RbCeSiS4 (P2_1) by r2SCAN+rVV10 -> spacing between the uppermost valence band and the next one of like spin 0.00 eV, separation of the valence-band edges of the two spin channels 1.54 eV
Ca3Ti2Si3O12 (Ia-3d) by r2SCAN+U -> spacing between the uppermost valence band and the next one of like spin 0.00 eV
CsGdCdSe3 (cesium gadolinium cadmium selenide) (Cmcm) by r2SCAN+rVV10 -> spacing between the uppermost valence band and the next one of like spin 0.00 eV
BaAg2RuCl8 (barium silver ruthenium chloride) (P-1) by r2SCAN+rVV10 -> spacing between the uppermost valence band and the next one of like spin 0.00 eV
Mn2ZrF8 (manganese zirconium fluoride) (C2/m) by r2SCAN+U -> spacing between the uppermost valence band and the next one of like spin 0.09 eV
AgCrSnS4 (silver chromium tin sulfide) (Imma) by r²SCAN -> spacing between the uppermost valence band and the next one of like spin 0.00 eV
Mn3F10 (P-1) by r2SCAN+U -> spacing between the uppermost valence band and the next one of like spin 1.37 eV
Ce3(BO3)2Cl3 (P6_3/m) by r2SCAN+U -> spacing between the uppermost valence band and the next one of like spin 0.00 eV, separation of the valence-band edges of the two spin channels 2.16 eV
Li2MnSiSe4 (Pmn2_1) by r²SCAN -> spacing between the uppermost valence band and the next one of like spin 0.00 eV
GdHBrCl (P-6m2) by r2SCAN+rVV10 -> spacing between the uppermost valence band and the next one of like spin 0.35 eV
LiTlMoBr6 (lithium thallium molybdenum bromide) (P-3) by r2SCAN+U+rVV10 -> spacing between the uppermost valence band and the next one of like spin 0.16 eV
NaLi3NiTeO6 (C2) by r2SCAN+U -> spacing between the uppermost valence band and the next one of like spin 0.03 eV
Cs3Ag2UBr9 (cesium silver uranium bromide) (P-3m1) by r2SCAN+U -> spacing between the uppermost valence band and the next one of like spin 0.00 eV
Tl2WCl6 (thallium tungsten chloride) (I4/mmm) by r2SCAN+U+rVV10 -> spacing between the uppermost valence band and the next one of like spin 0.00 eV
K3PaNp2O9 (potassium protactinium neptunium oxide) (P-3m1) by r²SCAN -> spacing between the uppermost valence band and the next one of like spin 0.54 eV
C2H12FFeN6O8S2 (C2/c) by r2SCAN+rVV10 -> spacing between the uppermost valence band and the next one of like spin 0.00 eV
GdNHBr (P6_3mc) by r2SCAN+rVV10 -> spacing between the uppermost valence band and the next one of like spin 0.00 eV
InCr3Te3 (indium chromium telluride) (P6_3/m) by r²SCAN -> spacing between the uppermost valence band and the next one of like spin 0.03 eV
KMnP (potassium manganese phosphide) (P4/nmm) by r2SCAN+rVV10 -> spacing between the uppermost valence band and the next one of like spin 0.00 eV
Tl2Np3SnS8 (thallium neptunium tin sulfide) (R3m) by r2SCAN+rVV10 -> spacing between the uppermost valence band and the next one of like spin 0.20 eV
MnSe2O5 (C2/c) by r2SCAN+U -> spacing between the uppermost valence band and the next one of like spin 0.10 eV
NaMn(CN)3 (R-3) by r²SCAN -> spacing between the uppermost valence band and the next one of like spin 0.10 eV
BaCu2Si2O7 (Pnma) by r²SCAN -> spacing between the uppermost valence band and the next one of like spin 0.00 eV
TlPuSe2 (thallium plutonium selenide) (R-3m) by r2SCAN+rVV10 -> spacing between the uppermost valence band and the next one of like spin 0.52 eV
LaScNpO6 (P-31c) by r²SCAN -> spacing between the uppermost valence band and the next one of like spin 0.00 eV, separation of the valence-band edges of the two spin channels 0.66 eV
C13H9CuN3O3S2 (P-1) by r2SCAN+rVV10 -> spacing between the uppermost valence band and the next one of like spin 0.23 eV, separation of the valence-band edges of the two spin channels 0.04 eV
BaMgRu2O8 (barium magnesium ruthenium oxide) (P-3) by r²SCAN -> spacing between the uppermost valence band and the next one of like spin 0.00 eV
Yb(SeO3)Cl (Pnma) by r²SCAN -> spacing between the uppermost valence band and the next one of like spin 0.00 eV
CsGdMnS3 (Cmcm) by r2SCAN+rVV10 -> spacing between the uppermost valence band and the next one of like spin 0.00 eV
CsTlAgBr6 (cesium thallium silver bromide) (C2) by r2SCAN+rVV10 -> spacing between the uppermost valence band and the next one of like spin 0.37 eV
Fe2BP3O12 (P6_3/m) by r2SCAN+U -> spacing between the uppermost valence band and the next one of like spin 0.00 eV
CaAgPdF6 (calcium silver palladium fluoride) (C2/c) by r²SCAN -> spacing between the uppermost valence band and the next one of like spin 0.17 eV